First-principles data

| Formula | Space group | Method | Result |
|---|---|---|---|
| Ca2SCl2 | R-3m | vdW-DF-C09 | elastic constant C44 12.20 GPa; Poisson's ratio (Hill average) 0.257 |
| Co2PdGe2 | P4/mbm | PET-OMat-S (machine-learned potential) | elastic constant C44 49.15 GPa; Poisson's ratio (Hill average) 0.334; longitudinal speed of sound in a polycrystal 5.210 km/s; transverse speed of sound in a polycrystal 2.599 km/s; elastic Debye temperature 368.2 K |
| Cu4PtRh | P4/mmm | PET-OMat-S (machine-learned potential) | elastic constant C44 101.2 GPa; Poisson's ratio (Hill average) 0.358; longitudinal speed of sound in a polycrystal 4.539 km/s; transverse speed of sound in a polycrystal 2.136 km/s; elastic Debye temperature 305.0 K |
| Al2Ir3Mn | P-3m1 | MACE-MPA-0 (machine-learned potential) | elastic constant C44 86.30 GPa; Poisson's ratio (Hill average) 0.330; longitudinal speed of sound in a polycrystal 5.298 km/s; transverse speed of sound in a polycrystal 2.666 km/s; elastic Debye temperature 370.8 K |